## Cs3SbTe4 (I-43m)
r²SCAN+rVV10 results
volume per atom: 46.5 Å³ per atom

## CaSc3Se4 (Cmmm)
r2SCAN meta-GGA results
C11: 133 GPa
C12: 24.1 GPa
C13: 74.6 GPa
C22: 184 GPa
C23: 23.4 GPa
C33: 133 GPa

## YScO2S (P4mm)
r2SCAN meta-GGA results
calculated energy gap: 3.61 eV

## Ti2MoMn (P4/mmm)
r2SCAN meta-GGA results
mean atomic spin moment of manganese including its induced spin density: 2.82 μB

## ordered Hf₁.₅Zr₀.₅Au (P4mm)
r2SCAN meta-GGA results
electron occupation of the 5d subshell per hafnium atom: 3.0
centre of gravity of the occupied Hf 5d states with respect to the Fermi energy: -1.96 eV
electron occupation of the 4d subshell per zirconium atom: 3.1
centre of gravity of the occupied Zr 4d states with respect to the Fermi energy: -1.66 eV
electron occupation of the 5d subshell per gold atom: 9.5
centre of gravity of the occupied Au 5d states with respect to the Fermi energy: -5.36 eV

## Rh₃ZnC (Pm3̄m)
r2SCAN meta-GGA results
average Bader volume of Rh: 15.1 Å^3
average Bader volume of Zn: 11.9 Å^3
average Bader volume of C: 6.8 Å^3

## Sr₂CrF₈ (C2/m)
r²SCAN+U results
electric field gradient V_zz at Sr: 6.94 ×10²¹ V/m²
asymmetry parameter η of the Sr EFG tensor: 0.23
magnitude of e²qQ/h at the Sr site: 51.2 MHz
position of the highest-frequency peak in the strontium NQR spectrum: 8.50 MHz
electric field gradient V_zz at Cr: -8.16 ×10²¹ V/m²
asymmetry parameter η of the Cr EFG tensor: 0.82

## Ca₄HfTa₃N₈ (R3̄m)
r2SCAN meta-GGA results
reflectivity for light of wavelength 450 nm: 24 %
reflectivity for light of wavelength 550 nm: 15 %
reflectivity for light of wavelength 633 nm: 16 %
reflectivity for light of wavelength 650 nm: 16 %

## Au₃In₂Sn₂ (C2/m)
r2SCAN meta-GGA results
formation enthalpy: -0.15 eV per atom

## HfNb2C2 (Immm)
r2SCAN meta-GGA results
plasma frequency: 4.05 eV
v_F,rms: 5.66 ×10⁵ m/s
resistivity–mean free path product (ρλ): 17.8 ×10⁻¹⁶ Ω m²
lowest plasma frequency ω_p: 2.33 eV
maximum Drude plasma frequency: 4.92 eV
product of bulk resistivity and mean free path (ρ_0λ) along the optimal axis: 13.5 ×10⁻¹⁶ Ω m²

## LiCd4F10 (C2/m)
r2SCAN meta-GGA results
formation enthalpy: -2.39 eV per atom

## Sr₂MnSb₂ (Pnma)
r²SCAN+rVV10 results
energy above hull (E_hull): 0.0 meV/atom
atomisation energy per atom: 3.61 eV per atom
crystallographic density D_x: 4.93 g cm⁻³
formation energy per atom including spin-orbit coupling: -1.018 eV per atom

## C₁₂H₁₄N₄ (P1̄)
r²SCAN+rVV10 results
average Bader volume of C: 8.6 Å^3
average Bader volume of H: 5.4 Å^3
average Bader volume of N: 14.2 Å^3

## HgPuV₂O₈ (C2/m)
r²SCAN shifted to the HSE06 gap results
static refractive index n(0): 1.98
optical permittivity ε_opt: 3.91
real part of the complex refractive index at 589 nm: 2.04
optical anisotropy Δn in the long-wavelength limit: 0.097
refractive-index anisotropy at 589 nm: 0.113
Abbe number: 22

## Ti₂RhPt₆ (C2/m)
r2SCAN meta-GGA results
interband ε_2 at 3 eV: 26
interband ε_2 at 5 eV: 6.9

## CeSCl (Pbca)
r²SCAN+rVV10 results
electron effective mass for density of states calculations: 22 m0
effective density of states at the conduction band edge at 300 K: 2.6e+21 cm^-3
spacing of the two lowest conduction bands in the spin channel of the CBM: 0.00 eV
energy separation to the opposite-spin conduction band minimum: 0.60 eV
effective mass of a hole (m*_h): 8.2 m0
hole density-of-states effective mass: 3.9 m0

## ZrCoGa₅ (P4/mmm)
r2SCAN meta-GGA results
interband ε_2 at 3 eV: 24
interband ε_2 at 5 eV: 12

## Ag₂SnSeS₂ (Cmc2₁)
r²SCAN+rVV10 results
electron effective mass m*: 0.11 m0

## CaNiSb (I4₁md)
r2SCAN meta-GGA results
reflectivity for light of wavelength 450 nm: 35 %
reflectivity for light of wavelength 550 nm: 46 %
reflectivity for light of wavelength 633 nm: 54 %
reflectivity for light of wavelength 650 nm: 56 %

## Rh₄ZnGa₃ (Pmmm)
r2SCAN meta-GGA results
average Bader volume of Rh: 16.2 Å^3
average Bader volume of Zn: 10.4 Å^3
average Bader volume of Ga: 10.7 Å^3

## AuRhS₂ (C2/c)
r2SCAN meta-GGA results
energy above hull (E_hull): 70 meV/atom
atomisation energy per atom: 4.13 eV per atom
crystallographic density D_x: 8.18 g cm⁻³
formation energy per atom including spin-orbit coupling: -0.427 eV per atom

## KHgI₃·H₂O (Pna2₁)
r²SCAN+rVV10 results
C11: 22.0 GPa
C12: 8.0 GPa
C13: 11.0 GPa
C22: 21.4 GPa
C23: 9.1 GPa
C33: 17.3 GPa

## Sc₂ZrZn₂ (P4/mbm)
r2SCAN meta-GGA results
magnetic moment: 0.21 μ_B/atom

## Cu₅Zn₆ (Immm)
r2SCAN meta-GGA results
average Bader volume of Cu: 12.8 Å^3
average Bader volume of Zn: 13.2 Å^3

## ordered Ta₅Se₀.₅S₁.₅ (P4mm)
r²SCAN+rVV10 results
ρλ along the worst axis: 52.4 ×10⁻¹⁶ Ω m²

## Y₂Pt₄InAl (P3̄m1)
r2SCAN meta-GGA results
electron occupation of the 4d subshell per yttrium atom: 2.0
centre of gravity of the occupied Y 4d states with respect to the Fermi energy: -2.89 eV
electron occupation of the 5d subshell per platinum atom: 9.0
centre of gravity of the occupied Pt 5d states with respect to the Fermi energy: -3.38 eV
electron occupation of the 5s subshell per indium atom: 1.2
centre of gravity of the occupied In 5s states with respect to the Fermi energy: -6.39 eV

## SrRhPdSb₂ (P4/nmm)
r2SCAN meta-GGA results
plasma frequency: 3.94 eV
v_F,rms: 5.16 ×10⁵ m/s
resistivity–mean free path product (ρλ): 17.7 ×10⁻¹⁶ Ω m²
lowest plasma frequency ω_p: 1.24 eV
maximum Drude plasma frequency: 4.74 eV
product of bulk resistivity and mean free path (ρ_0λ) along the optimal axis: 12.2 ×10⁻¹⁶ Ω m²

## C₁₆H₁₇NO₄ (P2₁)
r²SCAN+rVV10 results
formation enthalpy: -0.29 eV per atom

## Ti3Ni2Cu3 (P-62m)
r2SCAN meta-GGA results
plasma frequency: 2.91 eV
v_F,rms: 2.89 ×10⁵ m/s
resistivity–mean free path product (ρλ): 19.4 ×10⁻¹⁶ Ω m²
lowest plasma frequency ω_p: 1.77 eV
maximum Drude plasma frequency: 4.38 eV
product of bulk resistivity and mean free path (ρ_0λ) along the optimal axis: 10.6 ×10⁻¹⁶ Ω m²

## Ti₂CrGe₂ (P4/mbm)
r2SCAN meta-GGA results
bulk modulus B_0: 121 GPa

## Na2BaPbO4 (I-42m)
r2SCAN meta-GGA results
mean Bader effective charge Q_B of Na: 0.86 e
mean Bader effective charge Q_B of Ba: 1.57 e
mean Bader effective charge Q_B of Pb: 1.85 e
mean Bader effective charge Q_B of O: -1.28 e

## Li₂CeBiS₄ (P2/m)
r2SCAN meta-GGA results
conduction-band effective mass along b: 0.28 m0
electron effective mass at 2° from the c axis: 0.86 m0
electron effective mass m* along a direction tilted 2° from the reciprocal axis a*: 11 m0